DFT results

## reaction Mo(PhMe)2* → Mo(cyclo[C(CH2)CHCHCHCHCH])(PhMe)* + H* on Mo(110) precovered with 9.1 NH per nm², surface cell area 1.75 nm²
r2SCAN+rVV10//rev-vdW-DF2 results
remark: the same calculation in rev-vdW-DF2 missed its lab check on clean surfaces' barriers; the layer has a lower arrangement that the search missed; the barrier may be too high, as the path starts above the reactants' lowest state; the layer rearranges into a higher form than its reference, and a lower one may exist; any barrier to entering the layer is left out
TS energy vs. gas-phase reactant: -0.33 eV